Calculated properties

Ti2Ta3 (R-3m, No. 166) by LDA => average DOS within approximately ±0.2 eV of the Fermi level 1.648 states/eV per atom
HfMoNiSi2 (I-4m2, No. 119), using the HfCoNiSi2 cell parameters by r2SCAN => average DOS within approximately ±0.2 eV of the Fermi level 0.652 states/eV per atom
Ba2CuNiGe6 (Amm2, No. 38), pressure: 2 GPa by LDA => average DOS within approximately ±0.2 eV of the Fermi level 0.331 states/eV per atom
ZrVWSi6 (Fmm2, No. 42) by r2SCAN => average DOS within approximately ±0.2 eV of the Fermi level 0.240 states/eV per atom
Cs2NaCdF6 (Fm-3m, No. 225), pressure: 4 GPa by LDA (remark: doubtful: the average over energy may be far from the value at the Fermi level itself, and can even change the other way) => average DOS within approximately ±0.2 eV of the Fermi level 0.819 states/eV per atom
LaAgSb2 (P4/nmm) by r2SCAN+rVV10 => average DOS within approximately ±0.2 eV of the Fermi level 0.205 states/eV per atom
Rb2NaCaF6 (Fm-3m, No. 225), pressure: 12 GPa by PBEsol (remark: doubtful: a missing or small moment may come from starting with too little spin, or none) => average DOS within approximately ±0.2 eV of the Fermi level 1.716 states/eV per atom
rock-salt SnAs (Fm-3m, No. 225), pressure: 3 GPa by PBEsol+SOC => average DOS within approximately ±0.2 eV of the Fermi level 0.302 states/eV per atom, average vF 15.34 10⁵ m/s
ZrNbAs (I4/mmm, No. 139), +1.6% (001) biaxial strain, out-of-plane dimension fixed by TM => average DOS within approximately ±0.2 eV of the Fermi level 0.540 states/eV per atom, strain-induced change in total energy 9.860 meV atom⁻¹, mean in-plane stress (negative in compression) 5.567 GPa
LiScCuAl (F-43m, No. 216), using the LiScAuAl cell parameters by WC => average DOS within approximately ±0.2 eV of the Fermi level 0.189 states/eV per atom, average vF 3.146 10⁵ m/s
Ir2PtAl4 (R-3m, No. 166) by HSE06 => average DOS within approximately ±0.2 eV of the Fermi level 0.191 states/eV per atom
InAl3N2Sb2 (Cm, No. 8) by BEEF-vdW => average DOS within approximately ±0.2 eV of the Fermi level 0.235 states/eV per atom
SrMgIn2Zn2 (P-3m1) by HSE06 => average DOS within approximately ±0.2 eV of the Fermi level 0.330 states/eV per atom
LaTi2Ni (P4/mmm, No. 123), using the LaSc2Ni cell parameters by PBEsol => average DOS within approximately ±0.2 eV of the Fermi level 1.945 states/eV per atom, average vF 1.808 10⁵ m/s, direction-averaged Drude plasma frequency 3.358 eV, ħω_p,ab 3.533 eV, Drude ħω_p (c-axis component) 2.977 eV, mean ρ0 × λ over crystal directions 10.45 10⁻¹⁶ Ω m²
Sc3AlO (P63/mmc, No. 194) by r2SCAN => average DOS within approximately ±0.2 eV of the Fermi level 0.982 states/eV per atom
Hf2ZnN (P63/mmc) by vdW-DF-cx => average DOS within approximately ±0.2 eV of the Fermi level 0.395 states/eV per atom
InAgAs2 (P2/m, No. 10) by r2SCAN+SOC => average DOS within approximately ±0.2 eV of the Fermi level 0.385 states/eV per atom
TaVGe (P4/nmm, No. 129) by LDA (VWN) => average DOS within approximately ±0.2 eV of the Fermi level 0.602 states/eV per atom
RuGe (R-3m, No. 166), using the PtGe cell parameters by TM => average DOS within approximately ±0.2 eV of the Fermi level 1.330 states/eV per atom, average vF 2.714 10⁵ m/s
ScPtPdZn (I-4m2) by PBEsol => average DOS within approximately ±0.2 eV of the Fermi level 0.336 states/eV per atom, average vF 6.284 10⁵ m/s, Hill shear modulus 58.07 GPa, Young's modulus (Voigt–Reuss–Hill average) 155.4 GPa, c11 200.8 GPa, c12 131.6 GPa
MnRuNiAl (F-43m, No. 216) by r2SCAN+rVV10 => average DOS within approximately ±0.2 eV of the Fermi level 0.404 states/eV per atom, average vF 1.876 10⁵ m/s, spin polarisation of the electronic states near the Fermi level 78.73 %, largest single-site spin moment (m_max) 3.461 μB
CaAg2As2 (I4/mmm) by WC => average DOS within approximately ±0.2 eV of the Fermi level 0.368 states/eV per atom
VAl (R-3m) by PBEsol => average DOS within approximately ±0.2 eV of the Fermi level 0.987 states/eV per atom, average vF 3.103 10⁵ m/s, relative energy vs. the Cmmm polymorph 181.1 meV atom⁻¹
B2 CoAl, +3% (111) biaxial strain, out-of-plane dimension fixed by HSE06 => average DOS within approximately ±0.2 eV of the Fermi level 0.217 states/eV per atom, average vF 3.382 10⁵ m/s, strain-induced change in total energy 29.96 meV atom⁻¹, mean in-plane stress (negative in compression) 13.42 GPa
ZrPt5 (Cmmm, No. 65) by rev-vdW-DF2 => average DOS within approximately ±0.2 eV of the Fermi level 0.750 states/eV per atom
CaAuZn2Si (I4mm), -1.2% uniaxial strain along [100] by PBEsol => average DOS within approximately ±0.2 eV of the Fermi level 0.320 states/eV per atom, strain-induced change in total energy 0.956 meV atom⁻¹, applied uniaxial stress (σ > 0 for tension) -1.264 GPa
TiNb3 (P4/mmm, No. 123) by LDA => average DOS within approximately ±0.2 eV of the Fermi level 1.582 states/eV per atom, average vF 4.182 10⁵ m/s
YCuAs (P-6m2, No. 187) by SCAN => average DOS within approximately ±0.2 eV of the Fermi level 0.427 states/eV per atom, average vF 4.942 10⁵ m/s
HfNbSi (Ima2, No. 46), using the HfWSi cell parameters by HISS => average DOS within approximately ±0.2 eV of the Fermi level 0.442 states/eV per atom
BaSrTiNbO6 (F-43m) by SCAN => average DOS within approximately ±0.2 eV of the Fermi level 0.216 states/eV per atom
cubic Laves phase ZrNi2 by r2SCAN => average DOS within approximately ±0.2 eV of the Fermi level 0.942 states/eV per atom
HfTiSe2Te2 (P2/m, No. 10), +2% [010] uniaxial strain, lateral dimensions fixed by HSE06+D3(BJ) => average DOS within approximately ±0.2 eV of the Fermi level 0.145 states/eV per atom, strain-induced change in total energy 3.532 meV atom⁻¹, applied uniaxial stress (σ > 0 for tension) 2.209 GPa